First-principles data

With PET-MAD-S 1.6 (machine-learned potential), we obtain for Sn4SSe2Te in #99 a lowest optical phonon at the zone centre (negative if imaginary) of -105.8 cm⁻¹. Calculations on MgZnSSe in #123 with r2SCAN meta-GGA yield a lowest optical phonon at the zone centre (negative if imaginary) of -100.6 cm⁻¹. With HSE06 hybrid DFT, we obtain for NiCo2Pt in #123 a lowest optical phonon at the zone centre (negative if imaginary) of 148.3 cm⁻¹. Calculations on Ca3Ga2O6 in #139 (under 9 GPa pressure) with r²SCAN+D3(BJ)-ATM yield a lowest optical phonon at the zone centre (negative if imaginary) of 103.2 cm⁻¹, a mean electronic relative permittivity of 3.697, a long-wavelength refractive index (mean over directions) of 1.923 and a birefringence (extraordinary less ordinary index) of -0.028. Calculations on Mo2PtNi in #25 with SevenNet-0 (machine-learned potential) yield a lowest optical phonon at the zone centre (negative if imaginary) of 70.30 cm⁻¹. Calculations on Sn2GeSe3 in #156 (under biaxial strain of +0.8% in the (11-20) plane) with SOGGA11 (remark: doubtful: differences from other cells or methods may come from unequal k-meshes, smearings or other settings) yield a lowest optical phonon at the zone centre (negative if imaginary) of 76.38 cm⁻¹. With PET-MAD-S 1.6 (machine-learned potential), we obtain for CdHg3Te4 in #160 a lowest optical phonon at the zone centre (negative if imaginary) of 10.71 cm⁻¹. With GGA-PBEsol, we obtain for Rb2CdF2I2 in #139 (under biaxial strain of -1% in the (001) plane) a lowest optical phonon at the zone centre (negative if imaginary) of 36.60 cm⁻¹, a mean electronic relative permittivity of 3.452, a long-wavelength refractive index (mean over directions) of 1.858 and a birefringence (extraordinary less ordinary index) of 0.155. With r2SCAN meta-GGA, we obtain for Ba2Sr2Ca4Si3Ge in #107 a lowest optical phonon at the zone centre (negative if imaginary) of 41.31 cm⁻¹. Calculations on Zn2In2O5 in #160 with GGA-PBEsol yield a lowest optical phonon at the zone centre (negative if imaginary) of 59.30 cm⁻¹. With rev-vdW-DF2, we obtain for KCuC2 in #123 a lowest optical phonon at the zone centre (negative if imaginary) of 47.79 cm⁻¹. Calculations on SnHfSi2O8 in #65 with PET-OMat-S (machine-learned potential) yield a lowest optical phonon at the zone centre (negative if imaginary) of 84.52 cm⁻¹, a mean lattice thermal conductivity at 300 K of 11.13 W/(m K) and a mean lattice thermal conductivity at 300 K with a single isotope of each element of 11.30 W/(m K).